Al2GaN6Sc3 in P3m1, no. 156 / HSE06 hybrid DFT / calculated electronic band gap: 3.94 eV